gaseous Zr(CF3)Cl3, name: trichloro(trifluoromethyl)zirconium / binary-encounter-Bethe (BEB) theory on G0W0 levels//ωB97X-D3(BJ) (remark: not checked against measurements) / electron-impact ionization rate constant (Maxwellian EEDF, T<sub>e</sub> = 2 eV): 1.9e-16 m³/s / electron-impact ionization rate constant (Maxwellian EEDF, T<sub>e</sub> = 3 eV): 2.2e-15 m³/s / electron-impact ionization rate constant (Maxwellian EEDF, T<sub>e</sub> = 5 eV): 1.8e-14 m³/s / electron-impact ionization rate constant (Maxwellian EEDF, T<sub>e</sub> = 10 eV): 1.1e-13 m³/s
gaseous Te(NHMe)(NEtMe), name: (ethylmethylamido)(methylamido)tellurium / binary-encounter-Bethe (BEB) theory on Hartree-Fock orbitals with an ωB97M-V threshold (remark: not checked against measurements) / electron-impact ionization rate constant (Maxwellian EEDF, T<sub>e</sub> = 2 eV): 1e-15 m³/s / electron-impact ionization rate constant (Maxwellian EEDF, T<sub>e</sub> = 3 eV): 6.1e-15 m³/s / electron-impact ionization rate constant (Maxwellian EEDF, T<sub>e</sub> = 5 eV): 3.2e-14 m³/s / electron-impact ionization rate constant (Maxwellian EEDF, T<sub>e</sub> = 10 eV): 1.5e-13 m³/s
gaseous VCl3(NiPr2), name: trichloro(diisopropylamido)vanadium / binary-encounter-Bethe (BEB) theory on Hartree-Fock orbitals with an ωB97M-V threshold (remark: not checked against measurements; its ionization threshold is unsure) / electron-impact ionization rate constant (Maxwellian EEDF, T<sub>e</sub> = 2 eV): 5.5e-16 m³/s / electron-impact ionization rate constant (Maxwellian EEDF, T<sub>e</sub> = 3 eV): 4.7e-15 m³/s / electron-impact ionization rate constant (Maxwellian EEDF, T<sub>e</sub> = 5 eV): 3.3e-14 m³/s / electron-impact ionization rate constant (Maxwellian EEDF, T<sub>e</sub> = 10 eV): 1.8e-13 m³/s
gaseous FeCl2(CO)4, name: tetracarbonyldichloroiron / binary-encounter-Bethe (BEB) theory on Hartree-Fock orbitals with an ωB97M-V threshold (remark: not checked against measurements) / electron-impact ionization rate constant (Maxwellian EEDF, T<sub>e</sub> = 2 eV): 3.5e-16 m³/s / electron-impact ionization rate constant (Maxwellian EEDF, T<sub>e</sub> = 3 eV): 3e-15 m³/s / electron-impact ionization rate constant (Maxwellian EEDF, T<sub>e</sub> = 5 eV): 2.1e-14 m³/s / electron-impact ionization rate constant (Maxwellian EEDF, T<sub>e</sub> = 10 eV): 1.1e-13 m³/s
gaseous IrO2Cl, name: chlorodioxoiridium / binary-encounter-Bethe (BEB) theory on G0W0 levels//ωB97X-D3(BJ) (remark: not checked against measurements) / electron-impact ionization rate constant (Maxwellian EEDF, T<sub>e</sub> = 2 eV): 1.6e-16 m³/s / electron-impact ionization rate constant (Maxwellian EEDF, T<sub>e</sub> = 3 eV): 1.6e-15 m³/s / electron-impact ionization rate constant (Maxwellian EEDF, T<sub>e</sub> = 5 eV): 1.2e-14 m³/s / electron-impact ionization rate constant (Maxwellian EEDF, T<sub>e</sub> = 10 eV): 6.9e-14 m³/s
gaseous CHFCl, name: chlorofluoromethyl radical / binary-encounter-Bethe (BEB) theory on G0W0 levels//ωB97X-D3(BJ) (remark: not checked against measurements) / electron-impact ionization rate constant (Maxwellian EEDF, T<sub>e</sub> = 2 eV): 1.1e-16 m³/s / electron-impact ionization rate constant (Maxwellian EEDF, T<sub>e</sub> = 3 eV): 9.6e-16 m³/s / electron-impact ionization rate constant (Maxwellian EEDF, T<sub>e</sub> = 5 eV): 6.8e-15 m³/s / electron-impact ionization rate constant (Maxwellian EEDF, T<sub>e</sub> = 10 eV): 3.9e-14 m³/s
gaseous HfH3, name: hafnium trihydride / binary-encounter-Bethe (BEB) theory on G0W0 levels//ωB97X-D3(BJ) (remark: not checked against measurements) / electron-impact ionization rate constant (Maxwellian EEDF, T<sub>e</sub> = 2 eV): 5.6e-16 m³/s / electron-impact ionization rate constant (Maxwellian EEDF, T<sub>e</sub> = 3 eV): 3.4e-15 m³/s / electron-impact ionization rate constant (Maxwellian EEDF, T<sub>e</sub> = 5 eV): 1.7e-14 m³/s / electron-impact ionization rate constant (Maxwellian EEDF, T<sub>e</sub> = 10 eV): 6.9e-14 m³/s
gaseous Pt(PF3)4, name: tetrakis(trifluorophosphine)platinum / binary-encounter-Bethe (BEB) theory on G0W0 levels//ωB97X-D3(BJ) (remark: not checked against measurements) / electron-impact ionization rate constant (Maxwellian EEDF, T<sub>e</sub> = 2 eV): 4.1e-16 m³/s / electron-impact ionization rate constant (Maxwellian EEDF, T<sub>e</sub> = 3 eV): 3.3e-15 m³/s / electron-impact ionization rate constant (Maxwellian EEDF, T<sub>e</sub> = 5 eV): 2.4e-14 m³/s / electron-impact ionization rate constant (Maxwellian EEDF, T<sub>e</sub> = 10 eV): 1.5e-13 m³/s